According to r²SCAN+rVV10, Hf2CSb (#194) has a ρ of 11.86 g/cc, an energy above the convex hull of competing phases of 22 meV/atom, a cohesive energy of 6.83 eV per atom and a DOS at the Fermi level of 0.43 per eV per atom.
At the r2SCAN meta-GGA level, BaAu3Cd2 (Cmcm) shows a ρ of 10.59 g/cc, an energy above the convex hull of competing phases of 7 meV/atom, a cohesive energy of 2.93 eV per atom and a DOS at the Fermi level of 0.39 per eV per atom.
According to r2SCAN meta-GGA, HfTa2AlC2 (#194) has a ρ of 11.94 g/cc, an energy above the convex hull of competing phases of 2 meV/atom, a cohesive energy of 7.62 eV per atom and a DOS at the Fermi level of 0.25 per eV per atom.
At the r2SCAN meta-GGA level, K2CuTaSe4 (#70) shows a ρ of 4.48 g/cc, an energy above the convex hull of competing phases of -9 meV/atom and a cohesive energy of 4.07 eV per atom.
According to rev-vdW-DF2, YAlC (#63) has a ρ of 3.99 g/cc, an energy above the convex hull of competing phases of 189 meV/atom and a DOS at the Fermi level of 0.23 per eV per atom.
According to r2SCAN meta-GGA, LaMg3Ga2 (#65) has a ρ of 4.21 g/cc, a cohesive energy of 2.76 eV per atom and a DOS at the Fermi level of 0.502 per eV per atom.
According to r2SCAN meta-GGA, Ca9Pb3O2 (#164) has a ρ of 4.75 g/cc, an energy above the convex hull of competing phases of 19 meV/atom and a cohesive energy of 3.74 eV per atom.
According to r2SCAN meta-GGA, RaY2NiO5 (#71) has a ρ of 7.20 g/cc, an energy above the convex hull of competing phases of 14 meV/atom and a cohesive energy of 6.19 eV per atom.
At the r²SCAN+rVV10 level, Cu2SiTe2Se (Imm2) shows a ρ of 5.68 g/cc, an energy above the convex hull of competing phases of 65 meV/atom, a cohesive energy of 3.61 eV per atom and a DOS at the Fermi level of 0.15 per eV per atom.
According to r²SCAN+rVV10, LiSmTe2 (#166) has a ρ of 5.83 g/cc and an energy above the convex hull of competing phases of -15 meV/atom.
At the r2SCAN meta-GGA level, CsIr2P2 (#139) shows a ρ of 8.52 g/cc, an energy above the convex hull of competing phases of -124 meV/atom and a DOS at the Fermi level of 0.22 per eV per atom.
According to r²SCAN+U, Fe(SeO3)F (P21/c) has a ρ of 4.32 g/cc and an energy above the convex hull of competing phases of -19 meV/atom.